First-principles data

r²SCAN predicts that Mg8Zn2Ga in C2/m has a unscreened plasma energy of free electrons of 5.80 eV, a least unscreened plasma energy over polarisations of 5.64 eV, a lowest plasmon of 11.62 eV, a plasmonic quality −ε1/ε2 at 633 nm of 1.1, a sunlight absorbed by an opaque piece of 20 % and a daylight through a 10 nm film of 14 %.